Calculated properties

(101)-oriented alpha-cristobalite SiO2 with 4.9 Q3 Si-OH surface sites per nm², band of the Hf-Cl stretch of Cl bonded to Hf (one mode per cell) at the reacting site after the step O-HfCl3* + H2 → O-HfHCl2* + HCl (earlier: HfCl4 binds at O-H and loses Cl as HCl), lateral cell size 1.6 nm²
functional: r²SCAN+rVV10
remark: not checked against measurements; the product may have lower forms
IR intensity per cell with the field normal to the surface: 37 km/mol

HfO2 (Pca21), scandium substitutional on hafnium (Sc_Hf), N↑ − N↓ equivalent to 1 μB at q = 0 and 0 μB at q = -1
functional: DFT-HSE06
remark: the same atoms are lower as another defect
(0/-1) CTL above the VBM: 0.72 eV
(0/-1) CTL below the CBM: 5.37 eV